{"compound": "monoclinic PbBi₂Te₃Se", "space_group": "Pm", "method": "r²SCAN+rVV10", "energy of mixing from PbBi2Te4 and PbBi2Se4 in the R-3m structure [meV/atom]": 8.894}